Computed values

When Y2SnTe (P4/mmm) is calculated with r²SCAN+rVV10, the reflectance (450 nm) is 36 %, the reflectance (550 nm) is 36 %, the reflectance (633 nm) is 36 % and the reflectance (650 nm) is 36 %. We ran r²SCAN+rVV10 on GaRhSr₂ (R3m) and found that its permittivity at 633 nm (ε1) is -3.6 and its permittivity at 633 nm (ε2) is 10. We ran r²SCAN+rVV10 on Cl₁₂Pb₅Sn (C2/m) and found that its mean Bader basin volume (Pb) is 24.7 Å³, its mean Bader basin volume (Sn) is 22.6 Å³ and its mean Bader basin volume (Cl) is 32.2 Å³. We ran r2SCAN meta-GGA on AuCu₄ (I4/m) and found that its interband ε2 (0.5 eV) is 68, its interband ε2 (0.75 eV) is 15, its interband ε2 (1 eV) is 6.0, its interband ε2 (1.25 eV) is 2.9, its interband ε2 (1.5 eV) is 1.8 and its interband ε2 (2 eV) is 8.4. When As₄HfNi₂Pd₂Ti₂ (Pm) is calculated with r2SCAN meta-GGA, the plasma frequency is 0.88 eV, the rms Fermi velocity is 1.86 ×10⁵ m/s, the resistivity times mean free path is 132 ×10⁻¹⁶ Ω m², the lowest plasma frequency is 0.60 eV, the highest plasma frequency is 1.04 eV and the resistivity times mean free path along best axis is 95.4 ×10⁻¹⁶ Ω m². We ran r²SCAN+rVV10 on CdGa₂SSe₃ (P1) and found that its energy above hull is 3 meV/atom, its cohesive energy is 3.41 eV/atom and its density is 5.00 g/cm³. When Ba3Cu2O4F2 (I4/mmm) is calculated with r²SCAN+U, the field gradient Vzz (Cu) is -5.25 ×10²¹ V/m², the field gradient's asymmetry (Cu) is 0.00, the quadrupole coupling size (Cu) is 27.9 MHz, the highest NQR line (Cu) is 14.0 MHz, the field gradient Vzz (O) is 12.3 ×10²¹ V/m² and the field gradient's asymmetry (O) is 0.46. When Gd6OsO12 (R-3) is calculated with r2SCAN meta-GGA, the mean electron effective mass is 7.90 m_e. We ran r2SCAN meta-GGA on Ba₂F₈Ru (C2/m) and found that its electrons per atom (filled shells, Ba 5p) is 5.9, its band centre from the valence band top (filled shells, Ba 5p) is -10.74 eV, its electrons per atom (filled shells, Ru 4d) is 5.6, its band centre from the valence band top (filled shells, Ru 4d) is -3.84 eV, its electrons per atom (filled shells, F 2p) is 5.7 and its band centre from the valence band top (filled shells, F 2p) is -4.07 eV. When Sc(OH)I₂·5H₂O (P1̄) is calculated with r²SCAN+rVV10, the field gradient Vzz (Sc) is 3.12 ×10²¹ V/m², the field gradient's asymmetry (Sc) is 0.30, the quadrupole coupling size (Sc) is 16.6 MHz and the highest NQR line (Sc) is 3.52 MHz. We ran r2SCAN meta-GGA on Bi₂PdPt₂ (R3̄m) and found that its bulk modulus is 120 GPa. When B₄CuLu₂O₁₀ (P2₁/c) is calculated with r2SCAN meta-GGA, the bulk modulus is 208 GPa. When YZrFe8B2 (P6/mmm) is calculated with r2SCAN meta-GGA, the formation energy is -0.17 eV/atom. When FFr₃H₂ (Immm) is calculated with r²SCAN+rVV10, the mean Bader basin volume (Fr) is 43.7 Å³, the mean Bader basin volume (H) is 18.1 Å³ and the mean Bader basin volume (F) is 18.2 Å³. We ran r²SCAN+rVV10 on Br₇CsK₂Sn₂ (Imm2) and found that its field gradient Vzz (Cs) is -1.53 ×10²¹ V/m², its field gradient's asymmetry (Cs) is 0.77, its quadrupole coupling size (Cs) is 0.127 MHz, its highest NQR line (Cs) is 0.025 MHz, its field gradient Vzz (K) is 1.61 ×10²¹ V/m² and its field gradient's asymmetry (K) is 0.82. We ran r²SCAN+rVV10 on BaIn₂Se₂Te₂ (Cccm) and found that its computed least direct gap with spin-orbit coupling is 1.88 eV. We ran r2SCAN meta-GGA on Na₂O₇Se₂ (P1̄) and found that its mean Bader basin volume (Na) is 8.7 Å³, its mean Bader basin volume (Se) is 8.6 Å³ and its mean Bader basin volume (O) is 17.1 Å³. We ran r2SCAN meta-GGA on CuNi₁₄Ru (Amm2) and found that its magnetisation is 0.77 T and its spin polarisation at Fermi level is -72 %. When Cu₃GaSn₄Sr₂ (P4̄m2) is calculated with r2SCAN meta-GGA, the mean Bader basin volume (Sr) is 19.7 Å³, the mean Bader basin volume (Cu) is 18.7 Å³, the mean Bader basin volume (Ga) is 20.8 Å³ and the mean Bader basin volume (Sn) is 27.8 Å³. When CeNa₂P₂ (P3̄m1) is calculated with r2SCAN meta-GGA, the mean electron effective mass is 40.00 m_e. When RhRu₂Sc₃ (P4/mmm) is calculated with r2SCAN meta-GGA, the unscreened plasma energy of free electrons is 6.27 eV, the least unscreened plasma energy over polarisations is 6.08 eV, the lowest plasmon is 11.12 eV, the sunlight absorbed by an opaque piece is 41 %, the daylight through a 10 nm film is 36 % and the width of hyperbolic range is 0.00 eV. When C₁₆H₃₈Cl₂CuN₆O₈ (P1̄) is calculated with r²SCAN+rVV10, the quadrupole coupling size (Cl) is 0.980 MHz and the highest NQR line (Cl) is 0.528 MHz. When GaLa₄NSi (Cmcm) is calculated with r2SCAN meta-GGA, the nearest neighbours (La–N) is 2.47 Å, the nearest neighbours (La–Si) is 2.99 Å and the nearest neighbours (La–Ga) is 3.16 Å. When Ge₂Ir₂LaMg (P3̄m1) is calculated with r2SCAN meta-GGA, the interband ε2 (3 eV) is 9.2 and the interband ε2 (5 eV) is 7.8.